Relaxed structures from a DFT study of interstitial O near the interface of amorphous SiO2 on amorphous InGaZnO4

They can include metastable forms and reference structures, such as a clean host or a free molecule. Learned potentials proposed many of the starting structures, and made any amorphous part.

A periodic cell (Ga20In20O151Si35Zn20), relaxed in r2SCAN:
246
Lattice="11 0 0 0 11 0 0 0 26.3236" pbc="T T T"
O 6.906 4.525 0.039
O 7.654 9.954 0.149
Si 9.35 10.071 0.079
O 4.771 10.271 0.079
O 9.787 0.541 0.436
O 6.742 1.873 0.432
O 1.57 7.463 0.526
Zn 8.858 2.13 0.639
O 4.661 3.742 0.589
Zn 0.472 5.777 0.593
Ga 6.31 0.131 0.734
O 2.187 2.493 0.743
O 2.111 10.414 0.818
In 5.434 5.789 0.954
O 9.569 6.019 1.005
O 10.03 9.024 1.146
O 6.669 7.465 1.167
In 8.664 7.574 1.909
Ga 0.941 8.727 1.895
Zn 3.015 3.878 1.987
In 1.905 1 2.206
O 9.053 3.236 2.198
O 1.079 4.732 2.203
O 6.078 10.772 2.497
O 4.314 5.406 2.688
Zn 4.635 9.377 2.704
O 2.724 8.459 2.835
Ga 10.7 3.621 2.873
O 10.966 7.487 3.084
O 0.744 10.25 3.14
O 6.01 2.846 3.171
O 0.455 2.02 3.326
O 3.525 10.931 3.326
O 3.149 2.54 3.451
Zn 7.867 2.497 3.493
O 8.179 8.558 3.674
Ga 5.568 4.514 3.796
Zn 3.677 6.996 3.751
O 7.027 5.637 3.908
Zn 0.813 5.92 3.9
Zn 7.417 10.294 3.881
In 5.043 1.209 4.014
O 8.563 0.835 4.246
Ga 2.258 9.845 4.153
O 5.147 8.223 4.261
O 10.373 4.544 4.504
In 10.651 0.621 4.665
In 9.971 8.188 4.794
O 2.425 6.148 4.936
Zn 6.842 7.415 4.872
Ga 2.568 2.224 5.18
O 6.167 10.893 5.287
O 1.762 0.572 5.394
In 8.41 4.956 5.38
O 4.776 4.598 5.453
O 7.298 3.168 5.579
O 2.666 9.018 5.709
O 10.583 9.851 5.768
O 4.268 1.903 5.921
O 8.597 6.974 5.854
Zn 5.031 9.321 5.974
O 0.198 7.009 6.107
O 10.118 1.885 6.306
O 1.878 3.575 6.283
Zn 10.881 3.677 6.332
Ga 3.168 5 6.287
In 7.933 1.255 6.366
Ga 1.898 7.542 6.516
Ga 5.644 3.529 6.744
O 6.217 7.954 6.937
O 9.459 4.788 7.286
In 2.011 10.505 7.254
O 3.023 6.408 7.445
Ga 10.01 6.638 7.515
O 8.176 10.519 7.482
O 6.145 1.847 7.612
O 6.605 4.941 7.648
Zn 10.047 9.839 7.643
O 4.246 10.163 7.574
Ga 4.516 0.983 7.667
O 4.018 3.934 7.9
Ga 7.516 8.844 7.881
O 2.754 1.293 8.21
O 1.566 8.635 8.171
Zn 10.374 1.683 8.332
O 9.215 8.137 8.284
O 0.329 0.02 8.443
Ga 2.402 3.068 8.439
Zn 5.65 6.622 8.356
O 8.5 2.238 8.453
Ga 7.972 4.049 8.585
O 0.562 3.275 8.748
O 0.364 6.171 8.79
Ga 6.828 1.487 9.408
In 2.286 6.987 9.399
O 4.352 7.644 9.476
O 6.833 9.104 9.592
O 5.043 0.728 9.685
Ga 10.768 4.689 9.669
In 4.746 9.625 9.749
O 6.63 3.326 9.904
Zn 4.845 4.145 9.858
O 8.933 4.944 9.907
Zn 0.925 9.678 9.97
O 3.134 3.085 10.234
O 6.246 6.109 10.443
O 3.453 5.599 10.601
O 2.815 10.165 10.71
O 10.3 10.379 10.803
O 7.673 0.729 10.869
In 3.131 1.166 10.934
In 8.361 9.66 10.865
O 1.397 8.035 11.091
Ga 7.914 5.884 11.195
O 0.51 4.995 11.341
Ga 4.751 6.762 11.341
O 9.751 2.591 11.381
Zn 2.35 4.285 11.537
O 8.981 7.325 11.607
Ga 10.554 0.961 11.754
In 7.721 2.723 11.784
O 1.253 1.657 11.906
O 4.696 8.563 11.997
O 5.698 2.586 12.313
In 0.171 6.914 12.348
Zn 10.52 3.888 12.628
O 7.641 4.694 12.579
In 2.644 8.988 12.72
O 7.536 9.49 12.792
O 3.593 1.191 13.017
O 4.554 5.722 13.088
O 9.888 0.122 13.334
O 2.189 6.892 13.428
Zn 8.554 7.974 13.433
Si 5.096 1.619 13.496
O 2.411 4.194 13.459
Ga 5.672 9.295 13.476
O 5.904 0.199 13.611
Zn 7.881 0.258 13.599
O 10.472 8.486 13.564
O 10.243 5.568 13.71
O 1.358 10.321 13.716
In 6.008 4.292 13.924
Si 3.104 5.624 13.914
In 1.858 2.027 13.95
O 8.169 2.145 13.981
O 10.814 2.689 14.118
Si 10.825 9.976 14.067
O 6.32 7.768 14.276
O 3.985 9.327 14.482
O 5.123 2.599 14.756
Si 9.42 2.553 14.954
Si 10.025 5.344 15.291
O 8.418 7.326 15.273
O 9.1 4.042 15.527
O 6.522 5.395 15.529
O 3.438 5.599 15.508
Si 6.796 6.94 15.563
O 10.337 10.056 15.62
O 2.148 2.164 15.92
O 0.404 5.205 16.101
O 9.43 6.684 16.076
Si 3.97 9.762 16.06
O 9.647 1.539 16.187
O 5.355 10.573 16.28
O 2.695 10.653 16.462
O 7.882 10.688 16.52
Si 9.48 10.988 16.618
Si 3.68 5.063 17.026
O 6.453 7.598 16.982
Si 2.465 1.143 17.096
O 4.649 3.798 17.054
O 4.02 8.53 17.104
Si 6.496 0.14 17.255
O 6.361 1.745 17.392
Si 0.761 5.257 17.667
O 2.273 4.708 17.762
Si 5.046 2.532 17.941
Si 5.101 7.598 17.871
O 3.793 1.511 17.969
O 4.412 6.159 17.964
O 9.992 10.733 18.118
O 1.246 1.106 18.159
O 0.709 6.798 18.199
O 10.69 4.393 18.524
O 6.382 10.542 18.759
Si 10.956 0.687 19.006
O 5.62 8.108 19.326
O 10.044 1.971 19.389
O 5.404 3.038 19.447
O 2.628 8.016 19.607
Si 1.19 7.263 19.662
Si 10.371 3.482 19.822
Si 5.788 9.617 19.931
O 0.414 10.921 20.339
O 0.159 8.29 20.383
O 4.266 9.954 20.403
O 3.145 3.916 20.474
O 1.354 5.934 20.561
Si 4.729 3.791 20.689
O 9.149 4.08 20.73
O 0.681 3.414 20.757
O 5.268 5.313 20.873
Si 3.312 8.744 20.893
Si 1.8 4.494 21.121
Si 0.589 9.61 21.244
O 6.673 9.755 21.268
O 2.118 9.412 21.747
O 4.063 7.601 21.773
O 4.993 2.971 22.055
Si 5.032 6.351 22.088
Si 8.842 3.914 22.311
O 6.5 6.907 22.425
O 7.57 2.961 22.556
O 10.741 9.789 22.582
O 1.95 4.686 22.712
Si 6.707 10.317 22.806
O 6.047 0.79 22.935
O 8.9 7.984 22.871
Si 6.128 2.389 23.033
O 10.178 3.378 23.04
O 8.541 5.351 23.066
O 8.285 10.549 23.126
Si 7.856 6.828 23.251
O 4.41 5.515 23.358
Si 9.418 9.441 23.39
O 6.038 9.3 23.845
Si 2.953 5.024 23.916
O 5.807 2.876 24.548
Si 10.592 3.402 24.61
O 2.392 6.313 24.74
O 0.763 2.315 24.846
O 2.999 3.661 24.806
O 7.576 6.883 24.857
O 9.758 9.437 24.963
O 3.019 0.895 25.144
O 2.856 9.057 25.09
O 10.929 4.896 25.194
Si 2.273 2.34 25.449
O 9.157 3.138 25.361
In 8.725 5.233 25.658
Si 2.775 7.546 25.722
In 6.191 8.426 25.657
Si 3.172 10.446 25.912
Si 5.969 3.194 26.124
O 4.325 7.255 26.21

A periodic cell (Ga20In20O151Si35Zn20), relaxed in r2SCAN:
246
Lattice="11 0 0 0 11 0 0 0 26.3236" pbc="T T T"
O 6.876 4.535 0.007
Si 9.326 10.075 0.091
O 4.746 10.282 0.095
O 7.631 9.957 0.153
O 9.758 0.547 0.443
O 6.724 1.883 0.42
O 1.554 7.468 0.523
Zn 8.841 2.144 0.642
O 4.641 3.744 0.593
Zn 0.454 5.781 0.595
Ga 6.294 0.143 0.734
O 2.165 2.495 0.743
O 2.087 10.415 0.819
In 5.413 5.793 0.943
O 9.548 6.025 1.001
O 6.645 7.471 1.169
O 10.009 9.032 1.159
In 8.643 7.576 1.911
Ga 0.938 8.731 1.896
Zn 3.012 3.878 1.987
In 1.909 1.001 2.21
O 9.057 3.244 2.203
O 1.08 4.737 2.2
O 6.088 10.778 2.499
O 4.323 5.407 2.692
Zn 4.647 9.374 2.699
O 2.735 8.458 2.829
Ga 10.706 3.621 2.876
O 10.977 7.485 3.083
O 0.752 10.248 3.147
O 6.024 2.849 3.171
O 0.46 2.02 3.328
O 3.535 10.931 3.318
O 3.159 2.539 3.447
Zn 7.88 2.498 3.504
O 8.184 8.555 3.683
Ga 5.586 4.519 3.792
Zn 3.689 6.998 3.751
O 7.047 5.639 3.913
Zn 0.827 5.921 3.903
Zn 7.431 10.296 3.881
In 5.057 1.207 4.008
Ga 2.273 9.841 4.149
O 8.578 0.834 4.249
O 5.161 8.223 4.259
O 10.39 4.545 4.509
In 10.667 0.62 4.67
In 9.986 8.188 4.793
O 2.442 6.146 4.938
Zn 6.856 7.411 4.881
Ga 2.591 2.223 5.18
O 6.182 10.893 5.288
O 1.783 0.573 5.393
In 8.431 4.956 5.387
O 4.801 4.6 5.454
O 7.321 3.167 5.578
O 2.688 9.017 5.705
O 10.597 9.849 5.77
O 4.294 1.901 5.919
O 8.62 6.973 5.865
Zn 5.052 9.317 5.968
O 0.219 7.012 6.106
O 10.133 1.889 6.305
O 1.902 3.573 6.28
Zn 10.906 3.678 6.338
Ga 3.192 4.999 6.288
In 7.952 1.254 6.369
Ga 1.92 7.54 6.516
Ga 5.67 3.526 6.741
O 6.24 7.948 6.939
In 2.048 10.504 7.247
O 9.478 4.784 7.295
O 3.05 6.408 7.444
Ga 10.032 6.639 7.514
O 8.204 10.52 7.482
O 6.179 1.852 7.623
O 4.281 10.158 7.573
Ga 4.559 0.977 7.663
O 6.627 4.929 7.661
Zn 10.079 9.843 7.651
O 4.041 3.929 7.893
Ga 7.546 8.842 7.871
O 2.8 1.28 8.215
O 1.6 8.634 8.171
Zn 10.402 1.68 8.324
O 9.243 8.14 8.29
O 0.372 0.027 8.428
Ga 2.432 3.055 8.438
Zn 5.689 6.626 8.374
O 8.529 2.231 8.469
Ga 7.997 4.044 8.599
O 0.593 3.269 8.733
O 0.384 6.166 8.783
Ga 6.878 1.471 9.435
In 2.31 6.971 9.398
O 4.373 7.645 9.496
O 6.867 9.095 9.584
O 5.096 0.714 9.688
Ga 10.792 4.676 9.663
In 4.792 9.619 9.74
Zn 4.879 4.138 9.83
O 6.66 3.314 9.922
O 8.956 4.946 9.923
Zn 0.974 9.663 9.96
O 3.182 3.063 10.226
O 6.278 6.114 10.424
O 3.5 5.574 10.581
O 2.881 10.136 10.73
O 10.331 10.368 10.744
O 7.734 0.717 10.905
In 3.181 1.147 10.927
In 8.415 9.595 10.859
O 1.435 8.031 11.078
Ga 7.934 5.894 11.208
O 9.8 2.619 11.341
O 0.582 4.992 11.303
Ga 4.777 6.744 11.334
Zn 2.405 4.261 11.527
O 8.99 7.346 11.615
Ga 10.573 0.966 11.675
In 7.77 2.756 11.79
O 1.286 1.635 11.868
O 4.771 8.501 12.07
O 5.738 2.516 12.338
In 0.186 6.908 12.312
Zn 10.658 3.852 12.616
O 7.581 4.72 12.591
In 2.698 8.977 12.734
O 7.567 9.466 12.776
O 3.626 1.12 13.011
O 4.551 5.733 13.103
O 9.929 0.141 13.258
O 2.426 4.177 13.445
O 2.184 6.896 13.402
Zn 7.903 0.27 13.47
Si 5.125 1.541 13.518
Zn 8.593 7.98 13.503
O 10.538 8.541 13.486
Ga 5.776 9.194 13.547
O 10.243 5.517 13.601
O 5.932 0.126 13.655
O 1.414 10.357 13.732
In 1.871 1.921 13.938
O 8.2 2.132 13.921
In 5.945 4.228 13.888
Si 3.082 5.623 13.905
Si 10.858 10.022 14.028
O 10.855 2.652 14.109
O 6.746 7.746 14.424
O 4.082 9.193 14.534
O 5.117 2.528 14.772
Si 9.435 2.582 14.905
Si 9.81 5.525 15.176
O 9.405 7.267 15.23
O 9.063 4.083 15.385
O 3.337 5.627 15.508
O 6.198 5.327 15.561
O 10.314 10.123 15.565
Si 6.797 6.763 15.709
O 2.147 2.143 15.905
O 8.458 6.414 16.042
O 0.1 5.504 16.133
Si 3.982 9.728 16.086
O 9.609 1.595 16.174
O 5.353 10.547 16.317
O 2.695 10.639 16.398
O 7.868 10.719 16.545
Si 9.462 0.038 16.592
Si 3.539 5.073 17.022
O 6.355 7.536 17.032
Si 2.457 1.113 17.075
O 4.46 3.771 17.078
O 3.959 8.539 17.175
Si 6.481 0.156 17.28
O 6.309 1.762 17.407
O 2.076 4.785 17.675
Si 0.58 5.39 17.652
Si 4.975 2.531 17.943
Si 5.006 7.568 17.928
O 3.771 1.452 17.98
O 4.284 6.141 17.998
O 1.239 1.077 18.137
O 9.985 10.755 18.086
O 0.595 6.899 18.266
O 10.554 4.482 18.523
O 6.368 10.539 18.78
Si 10.937 0.708 18.985
O 10.032 2.008 19.333
O 5.351 3.071 19.435
O 5.559 8.1 19.364
Si 1.127 7.319 19.72
O 2.57 8.062 19.652
Si 10.311 3.519 19.797
Si 5.755 9.618 19.948
O 0.37 10.966 20.343
O 3.099 3.963 20.442
O 4.241 9.98 20.426
O 0.11 8.339 20.462
O 1.304 5.978 20.595
O 0.631 3.461 20.719
Si 4.682 3.829 20.677
O 9.086 4.07 20.731
O 5.223 5.349 20.872
Si 3.271 8.788 20.931
Si 1.754 4.525 21.111
Si 0.553 9.678 21.28
O 6.646 9.747 21.284
O 4.018 7.634 21.805
O 2.086 9.483 21.779
O 4.946 3.002 22.041
Si 4.994 6.38 22.096
Si 8.801 3.924 22.315
O 6.466 6.928 22.435
O 7.522 2.983 22.573
O 10.697 9.872 22.611
O 1.923 4.673 22.706
Si 6.659 10.332 22.813
O 5.996 0.806 22.901
O 8.873 8.014 22.866
Si 6.074 2.404 23.021
O 10.143 3.388 23.037
O 8.518 5.372 23.058
Si 7.833 6.85 23.246
O 8.23 10.569 23.161
O 4.376 5.526 23.358
Si 9.379 9.471 23.404
Si 2.919 5.029 23.911
O 5.979 9.328 23.859
O 5.749 2.869 24.543
Si 10.566 3.41 24.606
O 2.358 6.324 24.729
O 0.737 2.324 24.843
O 2.968 3.673 24.811
O 7.561 6.905 24.854
O 9.729 9.438 24.975
O 2.993 0.901 25.146
O 2.838 9.065 25.089
O 10.905 4.905 25.189
Si 2.247 2.346 25.45
O 9.133 3.148 25.362
In 8.704 5.247 25.651
Si 2.753 7.551 25.714
In 6.169 8.435 25.658
Si 3.151 10.452 25.914
Si 5.941 3.198 26.113
O 4.304 7.254 26.197

A periodic cell (Ga20In20O151Si35Zn20, charge +1, net moment 1 μB), relaxed in r2SCAN:
246
Lattice="11 0 0 0 11 0 0 0 26.3236" pbc="T T T"
O 6.851 4.566 0.02
Si 9.309 10.114 0.101
O 4.696 10.306 0.15
O 7.612 9.99 0.153
O 6.688 1.912 0.403
O 9.736 0.575 0.504
O 1.542 7.482 0.541
Zn 8.809 2.173 0.626
O 4.61 3.776 0.592
Zn 0.444 5.795 0.587
Ga 6.268 0.172 0.725
O 2.119 2.495 0.74
O 2.035 10.408 0.824
In 5.401 5.827 0.952
O 9.544 6.026 1.032
O 9.997 9.048 1.147
O 6.636 7.506 1.178
In 8.639 7.596 1.905
Ga 0.931 8.762 1.881
Zn 3.011 3.882 1.964
In 1.897 1.008 2.209
O 9.073 3.248 2.204
O 1.087 4.745 2.191
O 6.09 10.805 2.498
O 4.329 5.424 2.703
Zn 4.641 9.392 2.656
O 2.745 8.473 2.82
Ga 10.722 3.624 2.871
O 10.99 7.507 3.081
O 6.044 2.86 3.174
O 0.748 10.26 3.162
O 3.531 10.947 3.31
O 0.497 2.046 3.379
O 3.183 2.554 3.438
Zn 7.896 2.492 3.49
Zn 3.701 7.019 3.745
O 8.193 8.56 3.693
Ga 5.593 4.529 3.784
O 7.058 5.646 3.914
Zn 0.842 5.935 3.873
Zn 7.438 10.304 3.856
In 5.062 1.218 3.989
Ga 2.283 9.841 4.138
O 8.595 0.834 4.242
O 5.177 8.247 4.241
O 10.409 4.546 4.51
In 10.676 0.614 4.674
In 10 8.188 4.791
O 2.453 6.147 4.927
Zn 6.869 7.416 4.865
Ga 2.586 2.22 5.154
O 6.207 10.918 5.285
O 1.79 0.572 5.409
In 8.453 4.95 5.36
O 4.823 4.605 5.456
O 7.336 3.166 5.596
O 2.694 9.017 5.696
O 10.595 9.848 5.785
O 4.295 1.903 5.912
O 8.639 6.962 5.872
Zn 5.079 9.325 5.937
O 0.235 7.006 6.098
In 7.946 1.225 6.349
O 10.131 1.87 6.323
O 1.911 3.561 6.283
Zn 10.908 3.659 6.317
Ga 3.2 4.985 6.263
Ga 1.944 7.524 6.487
Ga 5.683 3.506 6.721
O 6.26 7.946 6.926
In 2.048 10.486 7.243
O 9.476 4.765 7.296
O 3.092 6.401 7.419
Ga 10.044 6.623 7.494
O 4.306 10.148 7.547
O 8.198 10.517 7.518
Ga 4.568 0.969 7.629
O 6.187 1.842 7.624
O 6.613 4.884 7.715
Zn 10.076 9.836 7.655
O 4.048 3.908 7.886
Ga 7.572 8.816 7.873
O 2.818 1.248 8.244
O 1.628 8.61 8.158
Zn 10.41 1.655 8.326
Zn 5.688 6.593 8.306
O 9.267 8.119 8.3
Ga 2.447 3.034 8.421
O 8.536 2.208 8.496
O 0.379 10.997 8.461
Ga 8.023 4.017 8.595
O 0.614 3.231 8.738
O 0.409 6.138 8.762
Ga 6.899 1.43 9.419
In 2.344 6.936 9.361
O 4.423 7.605 9.472
Ga 10.832 4.652 9.643
O 6.899 9.052 9.594
O 5.121 0.686 9.69
In 4.83 9.593 9.668
Zn 4.904 4.114 9.78
O 8.998 4.871 9.938
Zn 0.975 9.6 9.933
O 6.663 3.249 9.992
O 3.208 3.032 10.224
O 6.342 6.061 10.425
O 3.539 5.552 10.563
O 2.923 10.069 10.655
In 3.169 1.084 10.836
O 10.355 10.288 10.809
O 7.721 0.677 10.92
In 8.425 9.54 10.891
O 1.448 7.967 11.035
Ga 7.997 5.861 11.191
O 0.6 4.941 11.306
Ga 4.843 6.721 11.27
O 9.867 2.515 11.387
Zn 2.439 4.248 11.505
Ga 10.638 0.869 11.734
O 9.023 7.306 11.659
In 7.854 2.673 11.785
O 1.333 1.592 11.864
O 4.858 8.463 12.038
In 0.207 6.861 12.295
O 5.809 2.59 12.514
Zn 10.668 3.809 12.617
O 7.721 4.653 12.572
In 2.808 8.859 12.607
O 7.641 9.421 12.831
O 3.691 1.104 12.951
O 4.618 5.714 13.072
O 2.239 6.838 13.328
O 10.075 0.046 13.37
O 2.512 4.138 13.438
Si 5.157 1.438 13.509
O 1.546 10.211 13.495
Zn 8.045 0.151 13.596
O 10.301 5.471 13.632
Zn 8.629 7.906 13.616
O 10.541 8.396 13.578
Ga 5.811 9.151 13.55
O 6.014 0.096 13.667
In 6.084 4.367 13.848
In 1.924 1.956 13.874
O 8.277 2.038 13.926
Si 3.149 5.603 13.875
Si 0.059 9.873 13.966
O 10.912 2.642 14.153
O 6.692 7.759 14.459
O 4.11 9.223 14.494
O 5.202 2.571 14.693
Si 9.494 2.474 14.935
Si 9.788 5.392 15.164
O 8.689 6.602 15.374
O 9.096 3.961 15.474
O 3.407 5.688 15.47
O 6.378 5.299 15.579
O 0.044 9.95 15.631
Si 7.049 6.731 15.674
O 2.344 1.949 15.807
O 9.571 9.727 15.754
O 0.033 5.622 16.141
Si 4.015 9.701 16.061
O 9.66 1.424 16.151
O 5.208 10.771 16.272
O 2.663 10.444 16.538
O 7.662 10.857 16.741
Si 9.247 10.994 16.774
O 4.299 3.76 17.009
Si 3.557 5.178 17.006
Si 2.438 0.983 17.069
O 6.715 7.376 17.113
O 4.302 8.482 17.064
Si 6.257 0.301 17.367
O 6.164 1.907 17.443
O 2.078 5.026 17.658
Si 0.532 5.494 17.66
Si 5.291 7.516 17.895
O 1.129 1.076 18.001
O 3.667 1.447 18.046
Si 4.803 2.603 17.99
O 4.467 6.133 17.953
O 9.9 10.736 18.207
O 0.419 6.97 18.318
O 10.586 4.473 18.491
O 6.111 10.671 18.841
Si 10.922 0.73 18.99
O 10.027 2.035 19.329
O 5.685 8.122 19.35
O 5.184 3.183 19.444
O 2.45 8.003 19.693
Si 10.317 3.546 19.791
Si 0.955 7.37 19.776
Si 5.67 9.631 19.984
O 0.476 0.044 20.332
O 4.137 9.89 20.432
O 3.055 4.264 20.487
O 10.983 8.458 20.47
O 0.639 3.479 20.716
Si 4.612 3.947 20.724
O 9.082 4.107 20.699
O 1.034 6.041 20.689
O 5.318 5.389 20.945
Si 3.168 8.723 20.963
Si 1.652 4.633 21.166
Si 0.508 9.758 21.298
O 6.56 9.805 21.313
O 3.948 7.59 21.822
O 2.006 9.433 21.833
O 4.835 3.046 22.047
Si 4.984 6.402 22.16
Si 8.751 3.981 22.28
O 7.438 3.076 22.516
O 6.408 7.03 22.551
O 10.613 10.032 22.587
O 1.835 4.726 22.76
Si 6.583 10.4 22.84
O 5.931 0.879 22.892
O 8.847 8.097 22.869
Si 6.006 2.476 23.003
O 10.075 3.421 23.02
O 8.492 5.443 22.998
O 8.151 10.634 23.194
Si 7.833 6.913 23.259
O 4.338 5.519 23.385
Si 9.33 9.565 23.406
Si 2.878 5.033 23.941
O 5.894 9.426 23.909
O 5.719 2.938 24.533
Si 10.516 3.431 24.585
O 0.682 2.339 24.83
O 2.928 3.66 24.811
O 2.339 6.318 24.78
O 7.604 6.952 24.878
O 9.719 9.525 24.968
O 2.938 0.897 25.15
O 2.816 9.07 25.098
O 10.863 4.92 25.185
O 9.083 3.171 25.345
Si 2.191 2.343 25.445
In 8.689 5.27 25.675
Si 2.742 7.564 25.734
In 6.166 8.46 25.658
Si 3.112 10.457 25.925
Si 5.909 3.235 26.107
O 4.299 7.283 26.207

A periodic cell (Ga20In20O151Si35Zn20, charge -1, net moment 1 μB), relaxed in r2SCAN:
246
Lattice="11 0 0 0 11 0 0 0 26.3236" pbc="T T T"
O 6.86 4.52 0.057
O 7.609 9.944 0.138
Si 9.306 10.069 0.078
O 4.677 10.274 0.165
O 9.724 0.542 0.445
O 6.678 1.865 0.377
O 1.56 7.443 0.539
Zn 8.799 2.133 0.635
O 4.606 3.745 0.586
Zn 0.462 5.767 0.593
Ga 6.259 0.125 0.715
O 2.12 2.467 0.738
O 2.011 10.379 0.814
In 5.406 5.786 0.975
O 9.569 5.994 1.058
O 6.691 7.432 1.141
O 10.006 9.021 1.129
In 8.678 7.569 1.94
Ga 0.944 8.745 1.885
Zn 2.994 3.865 1.979
In 1.88 0.99 2.213
O 9.039 3.239 2.186
O 1.078 4.726 2.195
O 6.091 10.788 2.488
O 4.308 5.404 2.702
Zn 4.634 9.389 2.674
O 2.722 8.464 2.825
Ga 10.687 3.624 2.867
O 10.964 7.499 3.08
O 6.015 2.857 3.152
O 0.737 10.25 3.151
O 0.435 2.021 3.319
O 3.52 10.934 3.288
O 3.143 2.534 3.434
Zn 7.873 2.513 3.514
O 8.192 8.583 3.675
Ga 5.586 4.522 3.795
Zn 3.68 7.009 3.753
O 7.044 5.649 3.892
Zn 0.814 5.927 3.901
Zn 7.422 10.314 3.885
In 5.045 1.212 3.987
O 5.161 8.227 4.224
Ga 2.265 9.851 4.151
O 8.579 0.845 4.257
O 10.376 4.555 4.492
In 10.668 0.622 4.678
In 9.987 8.204 4.805
O 2.435 6.147 4.926
Zn 6.852 7.427 4.866
Ga 2.589 2.229 5.178
O 6.152 10.893 5.264
O 1.796 0.569 5.372
In 8.424 4.983 5.391
O 7.326 3.185 5.548
O 4.805 4.619 5.454
O 2.702 9.012 5.694
O 8.603 6.999 5.839
O 10.66 9.845 5.773
O 4.299 1.92 5.893
Zn 5.047 9.318 5.952
O 0.219 7.007 6.103
O 10.159 1.898 6.303
O 1.896 3.588 6.254
Zn 10.907 3.694 6.337
Ga 3.187 5.003 6.283
In 7.982 1.29 6.373
Ga 1.919 7.547 6.517
Ga 5.671 3.545 6.74
O 6.243 7.957 6.918
In 2.045 10.503 7.242
O 9.492 4.808 7.278
O 3.044 6.409 7.436
O 8.237 10.5 7.385
Ga 10.071 6.634 7.541
Ga 4.551 0.987 7.639
O 6.179 1.86 7.584
O 6.654 4.948 7.633
O 4.281 10.165 7.554
Zn 10.099 9.842 7.651
Ga 7.565 8.846 7.839
O 4.044 3.931 7.886
O 2.788 1.299 8.149
O 1.604 8.632 8.161
Zn 10.408 1.69 8.347
O 9.261 8.138 8.271
O 0.376 0.035 8.424
O 8.535 2.265 8.42
Zn 5.742 6.628 8.381
Ga 2.439 3.056 8.452
Ga 8.008 4.072 8.612
O 0.603 3.279 8.735
O 0.423 6.154 8.789
Ga 6.848 1.516 9.39
In 2.345 6.976 9.403
O 4.411 7.636 9.47
O 6.895 9.129 9.543
O 5.074 0.744 9.649
Ga 10.826 4.68 9.697
In 4.818 9.626 9.71
O 6.666 3.342 9.899
Zn 4.879 4.114 9.857
O 8.995 4.963 9.913
Zn 0.989 9.664 9.978
O 3.179 3.053 10.229
O 6.371 6.158 10.435
O 3.553 5.566 10.578
O 2.91 10.14 10.672
O 10.358 10.388 10.748
O 7.733 0.733 10.778
In 8.417 9.675 10.856
In 3.212 1.142 10.973
O 1.442 8.015 11.066
O 0.588 4.991 11.346
Ga 8.008 5.889 11.256
Ga 4.85 6.738 11.322
O 9.829 2.574 11.358
Zn 2.413 4.277 11.53
O 9.064 7.325 11.7
Ga 10.636 0.941 11.758
In 7.794 2.638 11.823
O 1.331 1.673 11.9
O 4.821 8.516 12.011
O 5.746 2.544 12.304
In 0.186 6.939 12.367
Zn 10.598 3.853 12.637
O 7.676 4.644 12.574
In 2.797 8.928 12.683
O 7.606 9.479 12.721
O 3.667 1.157 13.04
O 4.631 5.746 13.078
O 10.04 0.069 13.302
O 2.252 6.895 13.352
Si 5.186 1.565 13.508
O 2.51 4.2 13.454
Ga 5.844 9.23 13.489
O 6.002 0.163 13.606
Zn 8.627 8.057 13.629
O 1.514 10.255 13.555
O 10.279 5.513 13.662
O 10.544 8.459 13.714
Zn 8.011 0.122 13.843
In 1.924 2.031 13.945
O 8.248 2.074 13.912
In 6.041 4.251 13.901
Si 3.168 5.653 13.883
O 10.87 2.664 14.143
Si 0.014 9.981 14.083
O 6.723 7.778 14.359
O 4.201 9.278 14.5
O 5.199 2.556 14.762
Si 9.454 2.49 14.949
Si 9.755 5.418 15.191
O 8.691 6.64 15.448
O 8.551 9.979 15.392
O 9.061 3.987 15.479
O 6.365 5.363 15.537
O 3.417 5.734 15.479
Si 7.036 6.786 15.617
O 10.857 10.266 15.66
O 2.189 2.189 15.905
Si 4.174 9.818 16.047
O 9.564 1.441 16.149
O 0.032 5.58 16.155
O 5.533 10.662 16.32
O 2.865 10.691 16.375
Si 9.496 10.826 16.541
O 4.447 3.871 17.037
Si 3.6 5.219 17.006
O 6.641 7.485 17.024
Si 2.523 1.14 17.051
O 4.214 8.594 17.098
O 7.956 10.836 17.303
O 6.323 1.926 17.44
Si 6.454 0.312 17.484
O 2.122 5 17.653
Si 0.559 5.404 17.654
Si 4.968 2.659 17.931
Si 5.252 7.617 17.853
O 3.801 1.551 17.972
O 4.435 6.234 17.961
O 10.215 10.544 18.011
O 1.328 1.082 18.122
O 0.392 6.86 18.356
O 10.664 4.325 18.474
Si 0.032 0.578 18.906
O 5.986 10.818 18.963
O 10.094 1.858 19.294
O 5.683 8.199 19.315
O 5.307 3.197 19.428
Si 10.378 3.368 19.747
O 2.414 7.938 19.73
Si 0.934 7.266 19.804
Si 5.612 9.674 20.009
O 0.519 10.894 20.291
O 3.093 4.179 20.467
O 10.949 8.32 20.535
O 4.077 9.851 20.502
O 9.127 3.932 20.646
O 0.68 3.349 20.716
Si 4.662 3.907 20.693
O 1.048 5.926 20.699
O 5.329 5.365 20.952
Si 3.13 8.657 21
Si 1.682 4.52 21.148
Si 0.484 9.658 21.297
O 6.506 9.785 21.352
O 3.931 7.529 21.847
O 1.958 9.315 21.896
O 4.876 3.008 22.025
Si 8.778 3.908 22.221
Si 4.984 6.359 22.171
O 7.474 3.002 22.517
O 6.395 7.008 22.572
O 10.569 10.012 22.558
O 1.874 4.635 22.746
O 8.497 5.404 22.84
O 8.836 8.057 22.844
Si 6.55 10.364 22.873
O 5.914 0.849 22.96
Si 6.027 2.447 23.006
O 10.092 3.396 23.019
Si 7.85 6.842 23.211
O 8.12 10.583 23.228
O 4.359 5.464 23.398
Si 9.31 9.519 23.393
Si 2.894 4.981 23.934
O 5.86 9.389 23.944
O 5.738 2.953 24.523
Si 10.516 3.406 24.584
O 0.683 2.314 24.832
O 2.938 3.617 24.818
O 2.35 6.275 24.765
O 7.647 6.853 24.837
O 9.713 9.459 24.952
O 2.93 0.857 25.148
O 2.819 9.029 25.1
O 10.862 4.895 25.187
O 9.087 3.141 25.349
Si 2.191 2.306 25.447
In 6.207 8.381 25.646
In 8.695 5.225 25.727
Si 2.755 7.518 25.728
Si 3.104 10.417 25.93
Si 5.908 3.204 26.108
O 4.314 7.234 26.2
